[GW (G₀W₀@LDA)] wurtzite ZnO (P63mc), +1% uniaxial strain along [11-20]: calculated lowest direct band-gap energy E_dir = 2.378 eV [observed: unstrained ZnO (wurtzite, P63mc): band gap = 3.2 eV]
[GW (G₀W₀@PBEsol)] akimotoite (magnesium metasilicate), (0001)-plane biaxial strain: +3%: calculated lowest direct band-gap energy E_dir = 7.971 eV [observed: unstrained MgSiO3 (enstatite, Pbca): band gap = 8.8 eV (300 K, normal-incidence specular reflectance)]